porous organosilicate glass (SiCOH) with two methyl groups to three Si (modelled as Si27C18O45H54), reaction Si-CH3 + HF → Si-F + CH4 of one molecule with one Si-CH3 bond, at one 1.84 Å bond picked for a low transition state, with the attacked Si bonded to O at 1.62, O at 1.62, O at 1.63 and C at 1.84 Å, and the leaving C to H at 1.09, H at 1.09, H at 1.10 and Si at 1.84 Å at angles of 110°, 111° and 111° to the bond by r2SCAN+rVV10 (remark: not checked against measurements; the glass is a bond-switching model) => energy of the molecule beside the bond before it reacts (relative to the free gas and the empty glass) -0.46 eV